{"compound": "ScInGaN3", "space_group": "Imm2", "system": "neutral N interstitial, under -2.4% of biaxial strain in the (001) plane ({001} on the underlying tetragonal axes), 30-atom cell", "method": "PBEsol", "theoretical widest gap near the Fermi level [eV]": 0.405, "theoretical gap between filled and empty levels [eV]": 0.288}
{"compound": "NaAuF4", "space_group": "I4/mcm", "system": "Sn substituting for Au, 1 in 4", "method": "HSE06@PBE", "remark": "doubtful", "theoretical widest gap near the Fermi level [eV]": 2.567}
{"compound": "LaYNb2O8", "space_group": "C2, monoclinic", "system": "neutral La antisite on the Nb site (La_{Nb}) (site 1 of 2), 24-atom cell", "method": "PBEsol", "theoretical widest gap near the Fermi level [eV]": 3.519, "theoretical gap between filled and empty levels [eV]": 0.000}
{"compound": "TiSn3Se8", "space_group": "P-3m1, trigonal", "method": "r2SCAN0", "theoretical widest gap near the Fermi level [eV]": 1.366, "theoretical gap between filled and empty levels [eV]": 1.366}
{"compound": "CdZn5S6", "space_group": "P3m1, trigonal", "method": "HSE06@PBE", "theoretical widest gap near the Fermi level [eV]": 2.527, "theoretical gap between filled and empty levels [eV]": 2.527}
{"compound": "MnCoF4", "space_group": "Cmm2, orthorhombic", "system": "substitutional Cl impurity at the F site (Cl_{F}) (next to 2 Co and 1 Mn), 1 in 16", "method": "HSEsol", "remark": "doubtful", "theoretical widest gap near the Fermi level [eV]": 3.872}
{"compound": "ordered Ge1.5Si1.5N4", "space_group": "P-6, hexagonal", "system": "neutral Ge antisite on the Si site (Ge_{Si}), 28-atom cell", "method": "HSE06@PBE", "theoretical widest gap near the Fermi level [eV]": 4.499, "theoretical gap between filled and empty levels [eV]": 4.499}
{"compound": "InAl5N6", "space_group": "R3, rhombohedral", "method": "r2SCAN", "theoretical widest gap near the Fermi level [eV]": 3.526, "theoretical gap between filled and empty levels [eV]": 3.526}
{"compound": "Si6ON7", "space_group": "Pm, monoclinic", "system": "middle pair", "method": "HSEsol", "theoretical widest gap near the Fermi level [eV]": 3.182, "theoretical gap between filled and empty levels [eV]": 3.182}
{"compound": "ordered Ge0.75Si0.25O2", "space_group": "Cmmm, orthorhombic", "method": "PBE+D3(BJ)", "theoretical widest gap near the Fermi level [eV]": 1.828, "theoretical gap between filled and empty levels [eV]": 1.828}
{"compound": "ordered Sn0.5Si0.5O2", "space_group": "Cmmm, orthorhombic", "system": "under +0.8% of biaxial strain in the (001) plane ({001} on the underlying tetragonal axes)", "method": "PBE0@PBE", "theoretical widest gap near the Fermi level [eV]": 4.631, "theoretical gap between filled and empty levels [eV]": 4.631}
{"compound": "CuPt-ordered InP0.5As0.5", "space_group": "R3m, rhombohedral", "system": "substitutional Sn impurity at the In site (Sn_{In}) (next to 3 As and 1 P), 1 in 14", "method": "r2SCAN", "theoretical widest gap near the Fermi level [eV]": 0.328, "theoretical gap between filled and empty levels [eV]": 0.000}
{"compound": "ScN", "space_group": "I4/mmm, tetragonal", "system": "neutral Sc vacancy (V_{Sc}), under -3% of biaxial strain in the (001) plane, 32-atom cell", "method": "PBE", "theoretical widest gap near the Fermi level [eV]": 0.296, "theoretical gap between filled and empty levels [eV]": 0.000, "experimental value": "undoped ScN (Fm-3m): band gap = 0.9 eV"}
{"compound": "GaY2N3", "space_group": "P3m1, trigonal", "system": "substitutional O impurity at the N site (O_{N}) (next to 4 Y), 1 in 12", "method": "PBEsol", "theoretical widest gap near the Fermi level [eV]": 0.742, "theoretical gap between filled and empty levels [eV]": 0.000}
{"compound": "ordered AlP0.5As0.5", "space_group": "R3m, rhombohedral", "system": "neutral H at an interstitial site (H_{i}), 28-atom cell", "method": "r2SCAN", "theoretical widest gap near the Fermi level [eV]": 1.277, "theoretical gap between filled and empty levels [eV]": 0.000}
{"compound": "rock-salt BaTe", "system": "neutral Ba vacancy (V_{Ba}), 32-atom cell", "method": "HSE06", "theoretical widest gap near the Fermi level [eV]": 1.946, "theoretical gap between filled and empty levels [eV]": 0.000, "net spin moment of the cell [μB]": 2, "largest spin moment on one atom [μB]": 0.116}
{"compound": "Mg2Cd4ZnHgTe8", "space_group": "Imm2, orthorhombic", "method": "HSE06@PBE", "theoretical widest gap near the Fermi level [eV]": 1.349, "theoretical gap between filled and empty levels [eV]": 1.349}
{"compound": "MgInAlO4", "space_group": "R3m", "system": "Bi substituting for Mg, 1 in 4", "method": "rSCAN", "theoretical widest gap near the Fermi level [eV]": 2.380, "theoretical gap between filled and empty levels [eV]": 0.000}
{"compound": "GeSi5", "space_group": "P-1, triclinic", "system": "neutral Si vacancy (V_{Si}) (site 5 of 5), 24-atom cell", "method": "HSE06@PBE", "remark": "doubtful: the cell, or its vacuum, may be too small for this result", "theoretical widest gap near the Fermi level [eV]": 0.903, "theoretical gap between filled and empty levels [eV]": 0.903}
{"compound": "WMoSe2Te2", "space_group": "P3m1, trigonal", "method": "PBE+D3(BJ)", "theoretical widest gap near the Fermi level [eV]": 0.420, "theoretical gap between filled and empty levels [eV]": 0.420}
{"compound": "alpha-Ge3N4", "method": "r2SCAN+rVV10", "theoretical widest gap near the Fermi level [eV]": 2.740, "theoretical gap between filled and empty levels [eV]": 2.740}
{"compound": "Hg2Al3InSe8", "space_group": "C2", "system": "neutral Se vacancy (site 1 of 4), 28-atom cell", "method": "HSE06@PBE", "theoretical widest gap near the Fermi level [eV]": 2.208, "theoretical gap between filled and empty levels [eV]": 2.208}
{"compound": "MgZn4S4Se", "space_group": "R3m, rhombohedral", "system": "neutral S vacancy (V_{S}) (site 1 of 4), 30-atom cell", "method": "HSE06@PBE", "theoretical widest gap near the Fermi level [eV]": 2.476, "theoretical gap between filled and empty levels [eV]": 2.476}
{"compound": "HfZr3O8", "space_group": "P-42m", "system": "neutral O vacancy (next to 1 Hf and 1 Zr), 24-atom cell", "method": "HSE06@PBE", "theoretical widest gap near the Fermi level [eV]": 3.716, "theoretical gap between filled and empty levels [eV]": 2.078}